According to DFT-LDA, tetragonal MgGe<sub>2</sub>Sn<sub>3</sub>O<sub>6</sub> (P4mm) (remark: doubtful: it includes the strain energy of another functional's geometry) has an E<sub>form</sub> of -1.59 eV atom⁻¹. According to r²SCAN, trigonal MgCd<sub>2</sub>Zn<sub>3</sub>Se<sub>6</sub> (P31m) has an E<sub>form</sub> of -0.90 eV atom⁻¹. According to GGA-PBEsol, tetragonal Cd<sub>2</sub>HgS<sub>3</sub> (I-4m2) has a theoretical density of 5.787 g/cc, an average nearest-neighbor distance ⟨d<sub>NN</sub>⟩ of 2.525 Å, a length of lattice vector a of 4.137 Å, a c lattice constant of 17.49 Å and an avg. NN distance at the S site (4 neighbors) of 2.530 Å. At the GGA-PBE level, trigonal WCr<sub>3</sub>Al<sub>2</sub>C<sub>2</sub> (P3m1) shows a cell volume per atom of 11.8 Å^3/atom.